Computed values

Q: What does MACE-MPA-0 (machine-learned potential) give for the Ba-Sr-Zn-Au compound Ba3SrZnAu (Pmm2, orthorhombic) (remark: doubtful: the cell and its end members may not have kept one structure)?
A: The ΔH_mix relative to Sr4ZnAu (P4/mmm) and Ba4ZnAu (P4/mmm) is 3.063 meV/atom.